F_O in bixbyite In2O3 in Ia-3, cubic (charge state +1, free-carrier scattering neglected, defect concentration 1 × 10²⁰ cm⁻³) was studied in HSE06 (partly with r²SCAN force constants) + T-matrix and Boltzmann transport (remark: the same calculation in r2SCAN missed its lab check on dopants that give free carriers; the defect's scattering is probably a little low; the change in the bonds probably reaches beyond the atoms calculated), where its lattice contribution to the thermal conductivity at 200 K equals 21.0 W/(m·K), its lattice contribution to the thermal conductivity at 400 K equals 9.06 W/(m·K) and its lattice contribution to the thermal conductivity at 600 K equals 6.09 W/(m·K). Ti_C in C in Fd-3m, cubic (charge -1, spin 1/2, about D2d symmetry, nucleus: Ti with 12 C at 1.85 to 2.58 Å, part of the defect and with the most spin) was studied in HSE (remark: transition-metal guests' couplings missed their lab check; much of the isotropic part may be the PAW potential's error; the orbital term is left out, and may be large), where its isotropic HFCC of titanium-47 equals 21.3 MHz.